Computed values

tetragonal zirconium trialuminide was studied in hybrid DFT (HSE06), where its a equals 4.001 angstrom and its cell parameter along the c axis equals 17.232 angstrom. In the lab, it shows a = 4.007, c = 17.286 Å (D0_23). Within vdW-DF2, yttrium nickel borocarbide (I4/mmm) is found to have an a of 3.618 angstrom and a cell parameter along the c axis of 10.567 angstrom. Measurements on it find a = 3.53, c = 10.57 Å (body-centered tetragonal, single crystal, x-ray diffraction).